Compound	Space group	Method	Remark	E_form [eV/atom]
KSbTe2	P4mm	DFT (PBEsol)	-	-0.4
tetragonal intermetallic Y2AuIn	P4/mmm	AM05	-	-0.7
ReO3-type HfCaF6	-	r²SCAN+rVV10+SOC	-	-4.1
tetragonal intermetallic HfZrMoNi	P4mm	MACE-MPA-0 (machine-learned potential)	-	-0.3
tetragonal sodium yttrium tungsten oxide NaYW2O8	I-4	MS-B86bl	-	-2.4
HfPt6Si4	P-6m2	DFT (PBEsol)	-	-0.8
rhombohedral Ga2Tl2Se3Te	R3m	r²SCAN+D3(BJ)	-	-0.4
LiRhSSe	R3m	DFT-LDA	-	-0.9
monoclinic Al3GaP3As	Pm	r2SCAN meta-GGA	-	-0.7
hexagonal strontium palladium arsenide SrPdAs	P6_3/mmc	r2SCAN meta-GGA	-	-1.1
hexagonal titanium copper silicide Ti3Cu4Si2	P-62m	r²SCAN+SOC	-	-0.4
BaLa2Mn	R3m	DFT-LDA	doubtful: it relaxed to a cell whose proportions differ from the given one's by over 8%	0.3
tetragonal copper indium tin telluride CuInSnTe4	I-4	HSE06 hybrid DFT	-	-0.3
orthorhombic Ca3SSe2	Immm	r2SCAN meta-GGA	-	-2.4
trigonal Hf2N2S	P-3m1	PET-OMAD-S (machine-learned potential)	-	-1.9
rhombohedral intermetallic BaLa2Pt3Sn3	R32	PET-MAD-S 1.6 (machine-learned potential)	-	-1.0